Simulation summary

* Si0.5Ge0.5(100)-(2×1), with one Cl on each dimer atom, C atom (in C4H10Ga; bonded to 3 H and C; one of 2 alike) of reacted GaEt3 (split into C4H10ClGa (with Cl from the slab, on Cl) and C2H5 (on Ge)), coverage 0.82 per nm²: HSE06 ΔSCF on r2SCAN+rVV10 geometries (remark: its lab check passed, but had no case like this; one random arrangement of the alloy; other products may be lower) BE(C 1s) relative to E_vac of the surface prior to adsorption (single-line experimental calibration) 290.08 eV
* Cl-terminated Si(100)-(2×1) (one Cl per dimer atom), C atom (in C13H17HfO; bonded to H, 2 C and Hf; one of 8 alike) of reacted Hf(MeCp)2Me(OMe) (split into C13H17ClHfO (with Cl from the slab, with no bond to the surface) and CH3 (on Si)), adsorbate coverage of 0.42 per nm²: HSE06 ΔSCF on r2SCAN+rVV10 geometries (remark: its lab check passed, but had no case like this; other products may be lower) BE(C 1s) relative to E_vac of the surface prior to adsorption (single-line experimental calibration) 289.43 eV
* β-Si₃N₄(0001) surface with 6.0 NH₂ and 6.0 NH groups per nm², C atom (in a molecule with no bond to the surface; bonded to 2 H, C and Ru; one of 2 alike) of intact adsorbed (2,4-dimethylpentadienyl)(ethylcyclopentadienyl)ruthenium, adsorbate coverage of 0.67 per nm²: PBEsol ΔSCF on r2SCAN+rVV10 geometries (remark: its lab check passed, but had no case like this) BE(C 1s) relative to E_vac of the surface prior to adsorption (single-line experimental calibration) 288.46 eV
* β-phase Ga₂O₃ (010) facet with a hydroxyl layer of 5.8 terminally bound and 5.8 bridge-bonded OH per nm², C atom (in C2H6GaO; bonded to 3 H and Ga) of the adsorbed product of the step O-GaMe2* + N2O → O-GaMe(OMe)* + N2 (earlier: GaMe3 binds at O-H and loses Me as CH4), adsorbate coverage of 0.73 per nm²: PBEsol ΔSCF on r2SCAN+rVV10 geometries (remark: its lab check passed, but had no case like this; the product may have lower forms) BE(C 1s) relative to E_vac of the surface prior to adsorption (single-line experimental calibration) 289.68 eV
* TiN(111), with a full layer of O in the places of the next N, and H on one O in three, C atom (in C2H6Al; bonded to 3 H and Al; C-Al 1.95 Å) of the adsorbed product of the step O-H* + AlMe3 → O-AlMe2* + CH4, coverage 1.08 per nm²: PBEsol ΔSCF on r2SCAN+rVV10 geometries (remark: its lab check passed, but had no case like this; an idealized termination; the product may have lower forms; the hole is probably overscreened in this small cell) BE(C 1s) relative to the Fermi edge with single-line experimental calibration 283.44 eV
* clean (-111) face of HfO₂ in the monoclinic phase, C atom (bonded to 2 H, C and S) of intact adsorbed BuSH, adsorbate coverage of 0.76 per nm²: PBEsol ΔSCF on r2SCAN+rVV10 geometries (remark: its lab check passed, but had no case like this) BE(C 1s) relative to E_vac of the surface prior to adsorption (single-line experimental calibration) 290.74 eV
* clean (111) facet of bixbyite-structured In₂O₃, C atom (in CHO2; bonded to H and 2 O) of reacted HCOOH (split into CHO2 (on In) and H (on O)), adsorbate coverage of 0.56 per nm²: r2SCAN ΔSCF on r2SCAN+rVV10 geometries (remark: other products may be lower; less sure, as electrons probably drifted into a level that the hole pulls down) BE(C 1s) relative to E_vac of the surface prior to adsorption (single-line experimental calibration) 293.91 eV
* (101) face of alpha-cristobalite SiO₂ carrying 4.9 hydroxyls per square nanometre as single silanols, C atom (in C8H17N2Ni; bonded to H, N and 2 C; C-N 1.47 Å, C-C 1.52 to 1.53 Å) of the adsorbed product of the step O-H* + Ni(iPr-amd)2 → O-Ni(iPr-amd)* + HiPr-amd (iPr-amd = N,N'-diisopropylacetamidinato), adsorbate coverage of 0.61 per nm²: HSE06 ΔSCF on r2SCAN+rVV10 geometries (remark: its lab check passed, but had no case like this; the product may have lower forms) BE(C 1s) relative to E_vac of the surface prior to adsorption (single-line experimental calibration) 291.39 eV